Computed values

- orthorhombic Hf4CN in Cmmm, No. 65, (100) slab, 15.2 Å slab: PBE mean distance to the nearest neighbour 2.239 Å, distance between the film's outermost nuclei 14.13 Å, shortest distance between two atoms 2.182 Å
- NbSn2 in Fddd, (010) surface, 7.4 Å film: PBE mean distance to the nearest neighbour 2.839 Å, distance between the film's outermost nuclei 6.147 Å, shortest distance between two atoms 2.769 Å
- Cs2Rb in Fmmm, (010) surface, 15.1 Å film: PBEsol mean distance to the nearest neighbour 5.035 Å, distance between the film's outermost nuclei 11.76 Å, shortest distance between two atoms 5.012 Å
- LaTaO4 in Cmc21, (010) surface, 7.5 Å film: PBE mean distance to the nearest neighbour 2.031 Å, distance between the film's outermost nuclei 5.704 Å, shortest distance between two atoms 1.879 Å
- h-BN-type magnesium oxide, (10-10) slab, 12.2 Å slab: PBE mean distance to the nearest neighbour 2.008 Å, distance between the film's outermost nuclei 10.11 Å, shortest distance between two atoms 1.977 Å
- monoclinic iridium cobalt silicide IrCoSi2 in P2_1, No. 4, (001) slab, 13.7 Å slab: PBEsol mean distance to the nearest neighbour 2.345 Å, distance between the film's outermost nuclei 12.07 Å, shortest distance between two atoms 2.279 Å
- orthorhombic Fe3Co intermetallic in Immm, No. 71, (010) slab, 4.0 Å slab: PBEsol mean distance to the nearest neighbour 2.358 Å, distance between the film's outermost nuclei 2.053 Å, shortest distance between two atoms 2.325 Å
- rhombohedral lanthanum aluminate, (11-20) slab, 10.7 Å slab: r2SCAN mean distance to the nearest neighbour 1.971 Å, distance between the film's outermost nuclei 10.06 Å, shortest distance between two atoms 1.806 Å
- AuCu3-type YSn3, (111) slab, 8.1 Å slab: PBEsol mean distance to the nearest neighbour 3.176 Å, distance between the film's outermost nuclei 5.558 Å, shortest distance between two atoms 3.102 Å
- hexagonal NbS2 (niobium disulfide) in P6_3/mmc, No. 194, nanosheet, layer count 1: PBE+D3(BJ) mean distance to the nearest neighbour 2.474 Å, height between the outermost atoms 3.133 Å, lattice constant a 3.316 Å
- fcc copper, (001) slab, 7.1 Å slab: PBEsol mean distance to the nearest neighbour 2.501 Å, distance between the film's outermost nuclei 5.303 Å, shortest distance between two atoms 2.501 Å
- hexagonal VSSe in P6_3mc, No. 186, nanosheet, layer count 1: PBE+D3(BJ) mean distance to the nearest neighbour 2.398 Å, height between the outermost atoms 3.099 Å, lattice constant a 3.223 Å
- Cd2HgSeTe2 in P3m1, (11-20) surface, 9.0 Å film: PBEsol mean distance to the nearest neighbour 2.693 Å, distance between the film's outermost nuclei 7.556 Å, shortest distance between two atoms 2.601 Å
- orthorhombic ordered In0.6Al0.4As0.4Sb0.6 in Imm2, No. 44, (100) slab, 8.9 Å slab: PBE mean distance to the nearest neighbour 2.645 Å, distance between the film's outermost nuclei 7.694 Å, shortest distance between two atoms 2.459 Å
- orthorhombic ordered W0.5Mo0.5Se2 in Pmma, No. 51, nanosheet, layer count 1: PBE+D3(BJ) mean distance to the nearest neighbour 2.534 Å, height between the outermost atoms 3.363 Å, lattice constant a 3.286 Å, lattice constant b 5.692 Å
- Ga2SeS in P3m1, sheet, 3 layers: r2SCAN+D3(BJ) mean distance to the nearest neighbour 2.393 Å, height between the outermost atoms 20.48 Å, mean spacing of the layers 7.907 Å
- monoclinic TaAs2 (tantalum diarsenide) in C2/m, No. 12, (100) slab, 8.1 Å slab: PBEsol mean distance to the nearest neighbour 2.606 Å, distance between the film's outermost nuclei 6.616 Å, shortest distance between two atoms 2.551 Å
- rhombohedral InGaAsBi in R3m, No. 160, (11-20) slab, 6.6 Å slab: r2SCAN mean distance to the nearest neighbour 2.568 Å, distance between the film's outermost nuclei 5.049 Å, shortest distance between two atoms 2.415 Å
- L21 ScCu2In, (110) slab, 6.8 Å slab: PBE mean distance to the nearest neighbour 2.761 Å, distance between the film's outermost nuclei 4.672 Å, shortest distance between two atoms 2.751 Å
- ordered Al0.375Ga0.625Te0.25Se0.25S0.5, nanosheet: PBE mean distance to the nearest neighbour 2.400 Å, height between the outermost atoms 5.098 Å, lattice constant a 7.612 Å, lattice constant b 13.09 Å, mean distance from Al to its 4 nearest neighbours 2.479 Å, mean distance from Ga to its 4 nearest neighbours 2.488 Å
- güggenite (MgCu2O3), (100) slab, 6.0 Å slab: PBEsol mean distance to the nearest neighbour 1.879 Å, distance between the film's outermost nuclei 4.170 Å, shortest distance between two atoms 1.815 Å
- monoclinic lithium scandium bismuth sulfide Li2ScBiS4 in C2/m, No. 12, (010) slab, 9.5 Å slab: PBE mean distance to the nearest neighbour 2.485 Å, distance between the film's outermost nuclei 8.096 Å, shortest distance between two atoms 2.325 Å
- orthorhombic AuAg3 intermetallic in Pmmn, No. 59, (001) slab, 5.0 Å slab: PBEsol mean distance to the nearest neighbour 2.784 Å, distance between the film's outermost nuclei 3.402 Å, shortest distance between two atoms 2.774 Å
- Bi2O2Se in I4/mmm, (101) surface, 11.1 Å film: PBEsol mean distance to the nearest neighbour 2.349 Å, distance between the film's outermost nuclei 9.606 Å, shortest distance between two atoms 2.155 Å
- MgAu intermetallic, (110) surface slab, thickness ~9 Å, Cd replacing the outermost Mg atoms: PBEsol mean distance to the nearest neighbour 2.774 Å, height between the outermost atoms 7.043 Å, distance from a replaced site to the nearest atom of the rest of the film 2.824 Å
- IrCo4 in C2/m, (100) surface, 10.9 Å film: PBE mean distance to the nearest neighbour 2.456 Å, distance between the film's outermost nuclei 9.847 Å, shortest distance between two atoms 2.411 Å
- orthorhombic ordered SnS0.5Se0.5 in Pmc2_1, No. 26, nanosheet, 4-layer-thick film: rev-vdW-DF2 mean distance to the nearest neighbour 2.688 Å, height between the outermost atoms 20.11 Å, mean spacing of the layers 5.728 Å
- zinc blende aluminum nitride, (110) slab, 13.9 Å slab: r2SCAN mean distance to the nearest neighbour 1.858 Å, distance between the film's outermost nuclei 12.32 Å, shortest distance between two atoms 1.779 Å
- orthorhombic Co2NiCu2 intermetallic in Immm, No. 71, (001) slab, 12.4 Å slab: PBEsol mean distance to the nearest neighbour 2.415 Å, distance between the film's outermost nuclei 10.98 Å, shortest distance between two atoms 2.389 Å
- Mn2PdNi intermetallic, (110) surface slab, thickness: approx. 8 Å, indexing: ordered cell, substitution: V for outermost Mn: PBEsol mean distance to the nearest neighbour 2.469 Å, height between the outermost atoms 6.104 Å, distance from a replaced site to the nearest atom of the rest of the film 2.445 Å
- trigonal RuCoCu2 intermetallic in P3m1, No. 156, (11-20) slab, 3.9 Å slab: PBEsol mean distance to the nearest neighbour 2.388 Å, distance between the film's outermost nuclei 2.417 Å, shortest distance between two atoms 2.233 Å
- Na3LiS4 in P-6m2, (11-20) surface, 8.6 Å film: PBEsol mean distance to the nearest neighbour 2.409 Å, distance between the film's outermost nuclei 6.857 Å, shortest distance between two atoms 2.147 Å